Calculated properties

[r2SCAN ΔSCF on r2SCAN+rVV10 geometries] amorphous HfO2 with 6.7 F per nm², C atom (in CHO2; bonded to H and 2 O) of reacted HCOOH (split into CHO2 (on Hf) and H (on O)), coverage 0.84 per nm² (remark: not checked against measurements; one small patch, and a learned potential made the glass; the surface is metastable, as it has a lower form; other products may be lower): initial-state effect on the carbon 1s binding-energy shift with respect to C bound to H and 2 O in gas-phase HCOOH = 0.48 eV
[r2SCAN+rVV10 on rescaled PBEsol geometries] cubic Ir [Fm-3m], cobalt impurity atom on the (111) facet, substitutional Co in the Ir edge row of a close-packed step (type B, triangular microfacet), Co–Co spacing 8.1 Å along the step, unreconstructed vicinal (332) with 12.5 Å terraces: Co magnetic moment = 2.1 μB
[r²SCAN] carbon on the oxygen site with added hydrogen near the interface of a-Al2O3 on a-InGaZn4O7, a-InGaZn4O7 side of interface 1, d = 1.9 Å (remark: one site in one model; the passivant doesn't stay bonded at the defect; this method missed its lab check): relaxed O-H bond length, charge +7 = 0.977 Å, harmonic O-H stretch wavenumber, charge state +7 = 3467 1/cm, anharmonic O–H stretching frequency, charge state +7 = 3205 1/cm, harmonic O-D bond-stretching wavenumber, charge state q = +7 = 2524 1/cm, anharmonic ν(O-D), q = +7 = 2386 1/cm
[DD-r2SCAN] diamond cubic Si [Fd-3m], C on Si's site next to N on Si's site, net spin 1 μB at charge 0 and 0 μB at charge -1: total mass-weighted distortion ΔQ (0/-1) = 0.85 amu^½ Å, peak atomic displacement for the 0/-1 charge-state pair = 0.07 Å